Calculated properties

We ran PBEsol+DMFT on tetragonal nickel tantalum oxide NiTaO4 (space group I-4m2) and found that its max. long-lived d moment (PM state) is 0.653 Bohr magnetons, its largest equal-time local magnetic moment of any d shell is 1.400 Bohr magnetons and its quasiparticle mass enhancement 1/Z is 2.601.
When wurtzite-stannite MgCu2SiSe4 (-1.2% uniaxial strain along [010]) is calculated with HSE06, the theoretical band gap Eg is 2.14 eV.
We ran PBEsol on InGaAl2O6 (space group R3m) and found that its elastic modulus C33 is 335.5 GPa, its elastic modulus C44 is 101.3 GPa, its ν_VRH is 0.322, its polycrystalline longitudinal elastic wave velocity vl is 7.621 km/s, its transverse sound velocity vt of the polycrystalline aggregate is 3.908 km/s and its Debye temperature ΘD from the average sound velocity is 598.0 K.
We ran RPA@r2SCAN on monoclinic strontium tungstate (space group P2/c) (remark: doubtful: it includes the strain energy of another functional's geometry) and found that its energy difference ΔE with respect to the I41/a phase is 62.26 meV/atom.
We ran PBEsol on rhombohedral ZnAlAsS (space group R3m) and found that its direction-averaged hole mass mh (harmonic mean) is 0.265 m0, its polycrystalline shear modulus in the Voigt-Reuss-Hill approximation is 36.88 GPa, its VRH-averaged elastic modulus E is 94.66 GPa, its elastic modulus C11 is 129.1 GPa and its elastic modulus C12 is 47.32 GPa.
When rhombohedral sodium gold selenide Na3AuSe2 (space group R-3c) is calculated with GW (G0W0@HSE06), the theoretical smallest direct gap is 4.314 eV.
When CaRh2GaSi (space group I4mm) is calculated with PBEsol (remark: without LO-TO splitting), the ω_max(Γ) is 377 cm⁻¹.
We ran HSE06 on hexagonal NaBC (space group P6_3/mmc) (remark: doubtful: it includes the strain energy of another functional's geometry) and found that its heat of formation is -0.06 eV per atom.
When InFeCl6 (space group P-1) is calculated with r2SCAN+rVV10, the heat of formation is -1.24 eV per atom.
When SrZrBi2O8 (space group C2/m) is calculated with r2SCAN+D3(BJ)-ATM, the lowest zone-centre optic mode frequency (negative when imaginary) is 54.17 cm⁻¹.
When rhombohedral HfNb4 intermetallic (space group R-3m) (on the lattice of TiNb4) is calculated with OFR2, the DOS near EF (about ±0.2 eV) is 1.353 states/eV per atom.
When tetragonal Rh3Pt3Au2Zn4 intermetallic (space group I4/mmm) (-1.6% uniaxial strain along [001]) is calculated with r2SCAN, the atomic volume is 14.5 Å3/atom.
When tetragonal ordered In0.4Al0.6Sb (space group I-4m2) (at 1 GPa) is calculated with HSE06, the atomic volume is 30.9 Å3/atom.
We ran PBEsol on tetragonal La3ZnSn2 intermetallic (space group P4/mmm) and found that its resistivity–mean free path product in the basal plane is 13.88 10⁻¹⁶ Ω m², its ρλ figure of merit for c-axis transport is 23.26 10⁻¹⁶ Ω m², its ν_VRH is 0.342, its polycrystalline longitudinal elastic wave velocity vl is 3.317 km/s, its transverse sound velocity vt of the polycrystalline aggregate is 1.625 km/s and its Debye temperature ΘD from the average sound velocity is 179.9 K.
When rhombohedral K2TlAsCl6 (space group R3) (+1.6% biaxial strain in the (11-20) plane, other dimensions held) is calculated with PBEsol, the theoretical smallest direct gap is 2.151 eV.
We ran r2SCAN on tetragonal NiCu2 intermetallic (space group I4/mmm) (-2.4% uniaxial strain along [110]) and found that its atomic volume is 11.0 Å3/atom.